Calculated properties

Within hybrid DFT (HSE06), CaNiSi2 (#166) is found to have a bulk modulus K of 89 GPa.

Ta3IrNi3Si5 (R3m) was studied in DFT-PBEsol, where its electronic density of states near the Fermi level (within about 0.4 eV) equals 0.439 states/eV per atom.